Computed values

Lu<sub>3</sub>Ru<sub>3</sub>GeAs<sub>2</sub> [P-62m] | phonons alone in r²SCAN, at 300 K | electron mean free path λ at room temperature (r2SCAN): 13.7 nm
AlB2-type YB<sub>2</sub> | phonons alone in r²SCAN, at 300 K | electron mean free path λ at room temperature (r2SCAN): 9.7 nm
HfSb [P63/mmc] | phonons alone in r²SCAN, at 300 K | electron mean free path λ at room temperature (r2SCAN): 6.1 nm
Li2Pt [P-3m1] | phonons alone in r²SCAN, at 300 K | electron mean free path λ at room temperature (r2SCAN): 22.5 nm
ThB<sub>2</sub>C<sub>2</sub> [P4/mbm] | phonons alone in r²SCAN, at 300 K | electron mean free path λ at room temperature (r2SCAN): 8.3 nm
V<sub>3</sub>IrB<sub>4</sub> [P-6m2] | phonons alone in r²SCAN, at 300 K | electron mean free path λ at room temperature (r2SCAN): 5.2 nm
L12 Pt<sub>3</sub>In | phonons alone in r²SCAN, at 300 K | electron mean free path λ at room temperature (r2SCAN): 5.8 nm
Zr<sub>2</sub>ZnH<sub>2</sub> [I4/mmm] | phonons alone in r²SCAN, at 300 K | electron mean free path λ at room temperature (r2SCAN): 4.9 nm
NaHg<sub>3</sub> [Pm-3m] | phonons alone in r²SCAN, at 300 K | electron mean free path λ at room temperature (r2SCAN): 7.1 nm
SrZnSi [P6<sub>3</sub>/mmc] | phonons alone in r²SCAN, at 300 K | electron mean free path λ at room temperature (r2SCAN): 10.8 nm
Li<sub>2</sub>CuAs [P6<sub>3</sub>/mmc] | phonons alone in r²SCAN, at 300 K | electron mean free path λ at room temperature (r2SCAN): 18.2 nm
Mg<sub>2</sub>Ni<sub>3</sub>Be [R-3m] | phonons alone in r²SCAN, at 300 K | electron mean free path λ at room temperature (r2SCAN): 9.9 nm
SrCaPd<sub>2</sub>H<sub>4</sub> [P4mm] | phonons alone in r²SCAN, at 300 K | electron mean free path λ at room temperature (r2SCAN): 26.2 nm
Li<sub>2</sub>MgSi [Fm-3m] | phonons alone in r²SCAN, at 300 K | electron mean free path λ at room temperature (r2SCAN): 11.3 nm
CaHg<sub>2</sub> [P6/mmm] | phonons alone in r²SCAN, at 300 K | electron mean free path λ at room temperature (r2SCAN): 6.9 nm
Th<sub>2</sub>B<sub>3</sub>C<sub>2</sub> [Cmmm] | phonons alone in r²SCAN, at 300 K | electron mean free path λ at room temperature (r2SCAN): 8.7 nm
Li<sub>2</sub>ReRu<sub>2</sub>Ir<sub>3</sub> [P-6m2] | phonons alone in r²SCAN, at 300 K | electron mean free path λ at room temperature (r2SCAN): 4.6 nm
Mg<sub>2</sub>Rh<sub>4</sub>TlPb [P4/mmm] | phonons alone in r²SCAN, at 300 K | electron mean free path λ at room temperature (r2SCAN): 49.1 nm
LuPaPt<sub>4</sub> [I4mm] | phonons alone in r²SCAN, at 300 K | electron mean free path λ at room temperature (r2SCAN): 15.3 nm
LaIrSi<sub>2</sub> [Cmcm] | phonons alone in r²SCAN, at 300 K | electron mean free path λ at room temperature (r2SCAN): 4.7 nm
CaOsAsF [P4/nmm] | phonons alone in r²SCAN, at 300 K | electron mean free path λ at room temperature (r2SCAN): 8.3 nm
TiAl3-type TaPd<sub>3</sub> | phonons alone in r²SCAN, at 300 K | electron mean free path λ at room temperature (r2SCAN): 16.1 nm
NiAs-type PtBi | phonons alone in r²SCAN, at 300 K | electron mean free path λ at room temperature (r2SCAN): 9.0 nm
CoNi<sub>3</sub>Be<sub>4</sub> [Im-3m] | phonons alone in r²SCAN, at 300 K | electron mean free path λ at room temperature (r2SCAN): 43.8 nm
ThCd<sub>3</sub> [P6<sub>3</sub>/mmc] | phonons alone in r²SCAN, at 300 K | electron mean free path λ at room temperature (r2SCAN): 5.7 nm
hexagonal TaB<sub>2</sub> | phonons alone in r²SCAN, at 300 K | electron mean free path λ at room temperature (r2SCAN): 5.6 nm
LiCa2Al3 [R-3m] | phonons alone in r²SCAN, at 300 K | electron mean free path λ at room temperature (r2SCAN): 6.8 nm
Na<sub>2</sub>Au [Fddd] | phonons alone in r²SCAN, at 300 K | electron mean free path λ at room temperature (r2SCAN): 20.4 nm
Li<sub>3</sub>Pd<sub>4</sub>Pb [P4/mmm] | phonons alone in r²SCAN, at 300 K | electron mean free path λ at room temperature (r2SCAN): 17.2 nm
NbP [P-6m2] | phonons alone in r²SCAN, at 300 K | electron mean free path λ at room temperature (r2SCAN): 20.4 nm
La<sub>2</sub>Cu<sub>2</sub>I [P-6m2] | phonons alone in r²SCAN, at 300 K | electron mean free path λ at room temperature (r2SCAN): 3.0 nm
CaIrIn<sub>4</sub> [Pmma] | phonons alone in r²SCAN, at 300 K | electron mean free path λ at room temperature (r2SCAN): 16.0 nm